{"formula": "Sc3Hf4Ir4Pt3Sb7", "sg": "Imm2", "xc": "r²SCAN with the gap of HSE06, with independent particles", "film's extinction coefficient k at 365 nm": 2.43, "film's refractive index n at 365 nm": 4.12}
{"formula": "Ir1 O8 V3", "sg": "#47", "xc": "r²SCAN+U, with independent particles", "film's extinction coefficient k at 365 nm": 1.09, "film's refractive index n at 365 nm": 2.79}
{"formula": "Bi2 S2 Te1", "sg": "#62", "xc": "r²SCAN with the gap of HSE06, with independent particles", "film's extinction coefficient k at 365 nm": 3.05, "film's refractive index n at 365 nm": 3.86}
{"formula": "W4Re3CN2", "sg": "P-6m2", "xc": "r²SCAN, with independent particles", "film's extinction coefficient k at 365 nm": 2.52, "film's refractive index n at 365 nm": 3.50}
{"formula": "Co1 Mn1 Si4", "sg": "#12", "xc": "r²SCAN with the gap of HSE06, with independent particles", "film's extinction coefficient k at 365 nm": 2.24, "film's refractive index n at 365 nm": 3.79}
{"formula": "As3 Ge2 Sb1", "sg": "#156", "xc": "r²SCAN+rVV10, with independent particles", "film's extinction coefficient k at 365 nm": 2.55, "film's refractive index n at 365 nm": 4.13}
{"formula": "Ge3 In1 P1", "sg": "#44", "xc": "r²SCAN with the gap of HSE06, with independent particles", "film's extinction coefficient k at 365 nm": 1.66, "film's refractive index n at 365 nm": 3.89}
{"formula": "Ir4 Ru1 Se4 Te6", "sg": "#12", "xc": "r²SCAN+rVV10 with the gap of HSE06, with independent particles", "film's extinction coefficient k at 365 nm": 2.41, "film's refractive index n at 365 nm": 3.91}
{"formula": "CuPdO2", "sg": "Pmna", "xc": "r²SCAN+U with the gap of HSE06, with independent particles", "film's extinction coefficient k at 365 nm": 1.20, "film's refractive index n at 365 nm": 3.45}
{"formula": "Er1 Ru4 Ta1 Zr2", "sg": "#123", "xc": "r²SCAN, with independent particles", "film's extinction coefficient k at 365 nm": 2.88, "film's refractive index n at 365 nm": 3.51}
{"formula": "O3 Ti1 Zr2", "sg": "#189", "xc": "r²SCAN+U, with independent particles", "film's extinction coefficient k at 365 nm": 2.59, "film's refractive index n at 365 nm": 1.96}
{"formula": "Al2 B2 Mo1 W1", "sg": "#38", "xc": "r²SCAN, with independent particles", "film's extinction coefficient k at 365 nm": 2.45, "film's refractive index n at 365 nm": 3.95}
{"formula": "Bi8 Cd4 Li7 Mg4 Na1", "sg": "#119", "xc": "r²SCAN+rVV10 with the gap of HSE06, with independent particles", "film's extinction coefficient k at 365 nm": 2.34, "film's refractive index n at 365 nm": 4.11}
{"formula": "Bi1 O2 W1", "sg": "#13", "xc": "r²SCAN, with independent particles", "film's extinction coefficient k at 365 nm": 2.58, "film's refractive index n at 365 nm": 1.24}
{"formula": "Al1 Mo2 Si3", "sg": "#151", "xc": "r²SCAN, with independent particles", "film's extinction coefficient k at 365 nm": 2.16, "film's refractive index n at 365 nm": 4.06}
{"formula": "Al5 Mn6 Si6", "sg": "#25", "xc": "r²SCAN+rVV10, with independent particles", "film's extinction coefficient k at 365 nm": 2.23, "film's refractive index n at 365 nm": 4.02}